Relaxed structures from a DFT study of Hf(NMe2)4 adsorbed on Ge(110), with one H on each top Ge atom

They can include metastable forms and reference structures, such as a clean host or a free molecule. Learned potentials proposed many of the starting structures, and made any amorphous part.

A slab (C8Ge60H48HfN4), relaxed in r2SCAN+rVV10 with the first 24 atoms held:
121
Lattice="11.9997 0 0 0 11.3135 0 0 0 34" pbc="T T F"
H 2 0.518 5
H 6 0.518 5
H 10 0.518 5
H 0 3.724 5
H 4 3.724 5
H 8 3.724 5
H 2 6.175 5
H 6 6.175 5
H 10 6.175 5
H 0 9.381 5
H 4 9.381 5
H 8 9.381 5
Ge 2 1.414 6.253
Ge 6 1.414 6.253
Ge 10 1.414 6.253
Ge 0 2.828 6.253
Ge 4 2.828 6.253
Ge 8 2.828 6.253
Ge 2 7.071 6.253
Ge 6 7.071 6.253
Ge 10 7.071 6.253
Ge 0 8.485 6.253
Ge 4 8.485 6.253
Ge 8 8.485 6.253
Ge 6 -0.001 8.233
Ge 0 4.243 8.232
Ge 4 4.243 8.233
Ge 8.001 4.242 8.234
Ge 2 5.655 8.23
Ge 6.001 5.655 8.232
Ge 9.999 5.656 8.234
Ge -0.001 9.9 8.234
Ge 4.001 9.901 8.233
Ge 8 9.9 8.233
Ge 2 11.311 8.232
Ge 10 11.312 8.233
Ge 2.001 1.408 10.226
Ge 5.999 1.411 10.227
Ge 10.001 1.409 10.228
Ge 0.001 2.825 10.22
Ge 4 2.825 10.223
Ge 8.001 2.825 10.226
Ge 2.001 7.074 10.217
Ge 6.001 7.071 10.221
Ge 9.999 7.073 10.226
Ge -0.001 8.487 10.228
Ge 4.002 8.488 10.225
Ge 7.999 8.49 10.228
Ge 5.997 0.008 12.23
Ge 10.003 0 12.227
Ge 0.002 4.244 12.207
Ge 3.998 4.239 12.213
Ge 8 4.241 12.217
Ge 2.002 5.657 12.203
Ge 5.999 5.653 12.209
Ge 10 5.655 12.215
Ge 0.001 9.893 12.229
Ge 4.003 9.894 12.226
Ge 7.998 9.905 12.224
Ge 2.002 11.307 12.222
Ge 2 1.428 14.19
Ge 5.996 1.446 14.204
Ge 10.005 1.439 14.196
Ge 0.008 2.82 14.179
Ge 3.989 2.828 14.199
Ge 8.004 2.822 14.197
Ge 2 7.069 14.183
Ge 6.006 7.073 14.185
Ge 9.995 7.079 14.192
Ge 0.002 8.455 14.201
Ge 4.001 8.455 14.197
Ge 7.999 8.467 14.19
H 1.985 0.53 15.442
H 0.028 3.731 15.421
H 3.948 3.742 15.441
H 8.018 3.728 15.444
H 1.996 6.138 15.409
H 6.024 6.154 15.422
H 9.978 6.178 15.442
H 4.003 9.361 15.445
H 7.995 9.357 15.449
H 6.002 0.542 15.452
H 10.011 0.547 15.453
H 0.007 9.349 15.457
H 3.97 1.585 16.89
H 5.828 3.226 16.889
H 11.867 5.491 16.875
H 3.829 6.062 16.99
H 3.421 7.727 17.434
H 11.776 3.043 17.615
H 5.088 7.136 17.606
C 4.03 6.855 17.725
H 0.944 6.577 17.769
C 0.294 5.704 17.868
C 3.806 1.834 17.951
C 5.609 3.404 17.954
H 2.741 1.684 18.154
H 5.904 4.431 18.185
N 4.211 3.188 18.258
N 1.028 4.576 18.395
H 4.368 1.096 18.544
H 6.26 2.728 18.531
H 11.453 5.982 18.523
C 0.175 3.418 18.57
H 0.722 2.597 19.045
Hf 2.943 4.542 19.121
N 3.735 6.403 19.068
H 11.312 3.647 19.215
H 3.472 8.322 19.913
H 5.111 7.669 20.049
C 4.046 7.396 20.069
N 2.772 3.986 21.066
H 3.812 7.014 21.063
H 4.47 2.762 21.185
H 0.99 5.08 21.283
C 3.644 3.104 21.812
C 1.652 4.438 21.87
H 3.106 2.217 22.179
H 1.053 3.594 22.244
H 4.072 3.608 22.691
H 1.988 5.012 22.746

A slab (C8Ge60H48HfN4), relaxed in r2SCAN+rVV10 with the first 24 atoms held:
121
Lattice="11.9997 0 0 0 11.3135 0 0 0 34" pbc="T T F"
H 2 0.518 5
H 6 0.518 5
H 10 0.518 5
H 0 3.724 5
H 4 3.724 5
H 8 3.724 5
H 2 6.175 5
H 6 6.175 5
H 10 6.175 5
H 0 9.381 5
H 4 9.381 5
H 8 9.381 5
Ge 2 1.414 6.253
Ge 6 1.414 6.253
Ge 10 1.414 6.253
Ge 0 2.828 6.253
Ge 4 2.828 6.253
Ge 8 2.828 6.253
Ge 2 7.071 6.253
Ge 6 7.071 6.253
Ge 10 7.071 6.253
Ge 0 8.485 6.253
Ge 4 8.485 6.253
Ge 8 8.485 6.253
Ge 0.001 4.241 8.235
Ge 3.999 4.245 8.23
Ge 8 4.243 8.234
Ge 1.998 5.656 8.233
Ge 6 5.656 8.23
Ge 10 5.655 8.233
Ge 0 9.899 8.233
Ge 3.999 9.899 8.235
Ge 8.001 9.9 8.233
Ge 1.999 11.312 8.234
Ge 6 11.311 8.231
Ge 10 11.312 8.232
Ge 2.003 1.409 10.229
Ge 5.998 1.41 10.221
Ge 9.999 1.412 10.224
Ge 0.001 2.825 10.229
Ge 4 2.827 10.217
Ge 8 2.825 10.225
Ge 1.997 7.071 10.224
Ge 6 7.073 10.219
Ge 9.999 7.07 10.225
Ge 3.998 8.485 10.23
Ge 8.001 8.488 10.226
Ge 11.998 8.489 10.228
Ge 9.996 0.008 12.223
Ge 4.001 4.244 12.203
Ge 7.997 4.237 12.219
Ge 11.998 4.242 12.221
Ge 1.999 5.655 12.215
Ge 6.003 5.655 12.204
Ge 9.997 5.654 12.217
Ge 0 9.91 12.219
Ge 4.001 9.882 12.237
Ge 7.999 9.901 12.222
Ge 2.007 11.312 12.229
Ge 5.994 11.307 12.213
Ge 2 1.439 14.198
Ge 5.99 1.424 14.18
Ge 9.99 1.438 14.2
Ge 4 2.825 14.179
Ge 7.982 2.818 14.201
Ge 11.995 2.819 14.2
Ge 1.995 7.077 14.192
Ge 6.018 7.052 14.194
Ge 10.006 7.093 14.182
Ge 4.014 8.438 14.213
Ge 0.005 8.476 14.184
Ge 7.998 8.465 14.191
H 5.985 0.513 15.424
H 9.997 0.527 15.443
H 4.009 3.753 15.41
H 6.069 6.112 15.415
H 1.956 6.169 15.436
H 10.017 6.198 15.434
H 0.004 9.366 15.443
H 7.993 9.358 15.448
H 2.012 0.547 15.456
H -0.001 3.72 15.451
H 7.929 3.717 15.452
H 4.017 9.334 15.468
H 4.133 6.499 16.692
H 9.663 4.441 16.84
H 5.694 2.578 17.097
H 8.957 2.11 17.184
H 6.279 7.728 17.215
H 4.037 2.096 17.483
H 3.713 5.093 17.683
C 4.191 6.075 17.707
H 5.401 1.051 17.939
C 5.07 2.099 17.867
C 9.332 4.67 17.864
H 8.997 5.712 17.871
C 8.695 2.397 18.216
N 5.556 5.971 18.168
C 6.199 7.268 18.213
N 8.278 3.781 18.297
H 3.589 6.731 18.358
H 10.219 4.598 18.512
H 7.9 1.727 18.555
H 7.214 7.191 18.62
H 9.584 2.203 18.836
H 5.644 7.974 18.851
N 5.189 2.799 19.128
Hf 6.47 4.364 19.054
H 3.339 2.179 19.937
C 4.412 2.189 20.18
H 4.713 1.145 20.355
N 6.828 4.959 20.96
H 5.013 6.017 21.043
H 4.544 2.738 21.114
H 8.705 4.059 21.205
C 5.881 5.796 21.67
C 7.998 4.675 21.763
H 6.33 6.755 21.969
H 8.517 5.598 22.063
H 5.517 5.308 22.587
H 7.735 4.139 22.687

A slab (C8Ge60H48HfN4), relaxed in r2SCAN+rVV10 with the first 24 atoms held:
121
Lattice="11.9997 0 0 0 11.3135 0 0 0 34" pbc="T T F"
H 2 0.518 5
H 6 0.518 5
H 10 0.518 5
H 0 3.724 5
H 4 3.724 5
H 8 3.724 5
H 2 6.175 5
H 6 6.175 5
H 10 6.175 5
H 0 9.381 5
H 4 9.381 5
H 8 9.381 5
Ge 2 1.414 6.253
Ge 6 1.414 6.253
Ge 10 1.414 6.253
Ge 0 2.828 6.253
Ge 4 2.828 6.253
Ge 8 2.828 6.253
Ge 2 7.071 6.253
Ge 6 7.071 6.253
Ge 10 7.071 6.253
Ge 0 8.485 6.253
Ge 4 8.485 6.253
Ge 8 8.485 6.253
Ge 5.999 0 8.235
Ge 0 4.246 8.229
Ge 4 4.243 8.234
Ge 7.999 4.243 8.233
Ge 2.001 5.657 8.233
Ge 6 5.657 8.233
Ge 9.998 5.656 8.233
Ge 0 9.901 8.232
Ge 4.001 9.9 8.235
Ge 7.998 9.9 8.233
Ge 2.001 11.312 8.231
Ge 9.999 11.312 8.233
Ge 2.002 1.412 10.222
Ge 5.998 1.413 10.23
Ge 10 1.416 10.222
Ge 0.001 2.828 10.215
Ge 4 2.83 10.227
Ge 7.999 2.829 10.225
Ge 2.002 7.073 10.225
Ge 5.999 7.07 10.226
Ge 9.997 7.073 10.224
Ge 4.002 8.489 10.231
Ge 7.997 8.49 10.228
Ge 11.998 8.485 10.223
Ge 5.997 0.009 12.232
Ge 10.002 0.007 12.218
Ge -0.001 4.244 12.202
Ge 3.996 4.24 12.225
Ge 8.001 4.245 12.216
Ge 1.998 5.658 12.215
Ge 5.999 5.654 12.219
Ge 10.001 5.659 12.216
Ge 4.001 9.896 12.233
Ge 8 9.911 12.219
Ge 11.997 9.9 12.213
Ge 1.998 11.307 12.212
Ge 1.988 1.42 14.181
Ge 5.998 1.449 14.205
Ge 10.004 1.437 14.191
Ge 0.004 2.822 14.174
Ge 3.98 2.812 14.202
Ge 8.007 2.824 14.193
Ge 1.989 7.08 14.192
Ge 6.013 7.087 14.189
Ge 10.002 7.088 14.19
Ge -0.001 8.476 14.188
Ge 4 8.456 14.207
Ge 8.005 8.478 14.186
H 1.968 0.512 15.425
H 10.007 0.539 15.444
H 0.022 3.742 15.407
H 8.031 3.729 15.439
H 1.957 6.173 15.437
H 6.049 6.184 15.436
H 10.001 6.193 15.445
H 0.001 9.373 15.442
H 8.002 9.369 15.444
H 6.016 0.541 15.45
H 3.919 3.695 15.461
H 4 9.355 15.462
H 5.87 3.991 16.648
H 4.045 5.711 16.682
H 11.897 1.871 17.041
H 3.777 1.264 17.091
H 11.885 4.371 17.518
H 5.061 0.22 17.705
C 5.725 3.887 17.735
H 3.381 10.955 17.67
C 3.999 5.543 17.769
C 4.015 0.52 17.868
H 1.012 0.858 17.972
C 0.376 1.745 18.025
H 5.99 2.862 18.01
N 4.367 4.191 18.128
H 2.975 5.769 18.087
H 6.449 4.564 18.216
H 4.664 6.284 18.24
N 1.145 2.908 18.407
C 0.314 4.091 18.492
H 11.566 1.538 18.744
H 0.89 4.949 18.856
Hf 3.07 2.954 19.111
N 3.804 1.071 19.19
H 11.473 3.946 19.189
C 4.151 0.147 20.242
H 3.55 10.54 20.187
H 5.207 11.161 20.186
N 2.94 3.703 20.994
H 4.682 4.869 20.965
H 3.981 0.606 21.218
H 1.122 2.707 21.345
C 3.849 4.633 21.63
C 1.809 3.393 21.847
H 3.345 5.576 21.893
H 1.242 4.297 22.116
H 4.264 4.22 22.561
H 2.129 2.919 22.787

A slab (C8Ge60H48HfN4), relaxed in r2SCAN+rVV10 with the first 24 atoms held:
121
Lattice="11.9997 0 0 0 11.3135 0 0 0 34" pbc="T T F"
H 2 0.518 5
H 6 0.518 5
H 10 0.518 5
H 0 3.724 5
H 4 3.724 5
H 8 3.724 5
H 2 6.175 5
H 6 6.175 5
H 10 6.175 5
H 0 9.381 5
H 4 9.381 5
H 8 9.381 5
Ge 2 1.414 6.253
Ge 6 1.414 6.253
Ge 10 1.414 6.253
Ge 0 2.828 6.253
Ge 4 2.828 6.253
Ge 8 2.828 6.253
Ge 2 7.071 6.253
Ge 6 7.071 6.253
Ge 10 7.071 6.253
Ge 0 8.485 6.253
Ge 4 8.485 6.253
Ge 8 8.485 6.253
Ge 1.999 0 8.233
Ge 6.002 0.001 8.234
Ge 10 0 8.234
Ge -0.001 4.244 8.231
Ge 4 4.244 8.232
Ge 8.002 4.242 8.234
Ge 2 5.655 8.232
Ge 6.002 5.654 8.232
Ge 10 5.657 8.237
Ge 0 9.899 8.234
Ge 4.001 9.903 8.23
Ge 8.001 9.9 8.231
Ge 1.998 1.415 10.225
Ge 6.002 1.417 10.226
Ge 10.001 1.412 10.229
Ge 3.999 2.827 10.222
Ge 8.004 2.833 10.23
Ge 11.997 2.833 10.224
Ge 2.001 7.071 10.222
Ge 6.001 7.068 10.223
Ge 10.001 7.07 10.234
Ge 0 8.486 10.226
Ge 4.003 8.483 10.215
Ge 8.001 8.485 10.221
Ge 5.999 0.001 12.217
Ge 3.998 4.238 12.216
Ge -0.001 4.251 12.216
Ge 8.005 4.251 12.224
Ge 2.003 5.657 12.214
Ge 5.997 5.651 12.216
Ge 10.002 5.675 12.246
Ge 0.003 9.894 12.223
Ge 4.002 9.893 12.207
Ge 7.997 9.901 12.21
Ge 2.004 11.305 12.211
Ge 10.002 11.31 12.224
Ge 2.006 1.417 14.183
Ge 6.004 1.43 14.193
Ge 10.004 1.436 14.191
Ge 0.013 2.806 14.174
Ge 4.001 2.81 14.19
Ge 8.002 2.818 14.194
Ge 1.997 7.076 14.192
Ge 5.994 7.081 14.184
Ge 9.997 7.117 14.226
Ge 0.015 8.478 14.208
Ge 3.997 8.467 14.18
Ge 7.979 8.481 14.183
H 1.999 0.524 15.441
H 6.005 0.534 15.447
H 0.036 3.704 15.421
H 3.991 3.708 15.445
H 1.985 6.165 15.437
H 5.997 6.19 15.444
H 4.015 9.392 15.411
H 7.913 9.401 15.415
H 10.01 0.55 15.452
H 8.002 3.713 15.451
H 9.985 6.227 15.484
H 0.08 9.381 15.451
H 10.059 9.803 16.467
H 10.345 4.556 17.028
H 3.394 7.361 17.026
H 9.424 8.398 17.337
H 0.049 4.81 17.42
H 2.485 8.827 17.421
H 0.157 10.91 17.378
C 9.929 9.359 17.466
C 2.912 7.915 17.846
C 11.048 4.75 17.854
H 9.255 10.03 18.023
H 2.762 5.224 18.142
N 11.191 9.182 18.137
H 8.626 5.838 18.302
C 11.891 10.435 18.335
H 11.015 3.87 18.517
N 1.89 7.125 18.486
H 3.71 8.204 18.547
N 10.722 5.971 18.552
H 0.822 10.278 18.892
H 11.285 11.156 18.905
C 2.396 5.855 18.966
Hf 11.966 7.519 19.003
C 9.381 5.938 19.097
H 1.608 5.288 19.481
H 9.159 6.86 19.645
H 3.224 5.983 19.68
H 9.238 5.099 19.794
H 10.085 8.979 20.857
N 11.884 7.905 21.01
H 1.688 6.962 21.532
C 10.783 8.62 21.619
C 0.851 7.486 22
H 11.134 9.499 22.182
H 10.218 7.99 22.323
H 1.267 8.344 22.55
H 0.409 6.809 22.748
